formula  space group  case  theory  remark  result
Ga5Al2As4Sb3  No. 8  Te-on-As substitution (site 4 of 4), 1 in 12  DFT (r2SCAN)  -  lattice constant a 7.273 Å; lattice constant b 4.195 Å; lattice constant c 23.89 Å; mean distance from the doped site to its 4 nearest neighbours 2.758 Å; change in volume per atom 1.743 %
BeHgZn2Te4  No. 82  -  hybrid DFT (HSE06)  -  calculated widest gap near the Fermi level 1.940 eV; calculated gap between filled and empty levels 1.940 eV
YPd4Al3  No. 166  neutral Pd on the Y site, 32-atom cell  DFT (r2SCAN)  -  mean outward shift of the defect site's first shell of neighbours -0.049 Å; largest shift of a host atom 0.071 Å
NaBiTi2O6  No. 99  Sn-on-Bi substitution, 1 in 4  DFT (r2SCAN)  -  lattice constant a 5.352 Å; mean distance from the doped site to its 4 nearest neighbours 2.124 Å; change in volume per atom 0.155 %
SrGeSe3  No. 12  (001) surface plane, 4.7 Å film  DFT-PBEsol  -  calculated smallest direct gap 1.977 eV
V7Co6  No. 166  -  DFT-PBEsol  -  density of states within about 0.4 eV of the Fermi level 1.189 states/eV per atom; shear modulus (Hill average) 128.6 GPa; Young's modulus (Hill average) 328.8 GPa; elastic constant C11 454.0 GPa; elastic constant C12 133.4 GPa; elastic constant C13 160.9 GPa
K2Li2SSe  P4mm  neutral S-on-Se antisite, 24-atom cell  DFT (r2SCAN)  -  mean outward shift of the defect site's first shell of neighbours -0.052 Å; largest shift of a host atom 0.053 Å
Sc5PS4  No. 71  -  DFT (r2SCAN)  -  density of states within about 0.4 eV of the Fermi level 0.475 states/eV per atom
ScIn4GaN6  Cm  neutral In vacancy (site 3 of 4), 36-atom cell  r²SCAN+D3(BJ)  -  net spin moment of the cell 3 μB; largest spin moment on one atom 0.706 μB
chalcopyrite ZnSnAs2  I-42d  Si substituting for Zn, 1 in 10  r²SCAN+rVV10  doubtful: it includes the strain energy of another functional's geometry  substitution energy 1.9 eV
NaLiCaMgBr6  No. 146  -  MS2  doubtful: it includes the strain energy of another functional's geometry  energy of mixing from Li2CaMgBr6 and Na2CaMgBr6 in the R3 structure 6.928 meV/atom
Mn2AuC  R-3m  -  hybrid DFT (HSE06)  doubtful: it includes the strain energy of another functional's geometry  energy of formation 0.2 eV per atom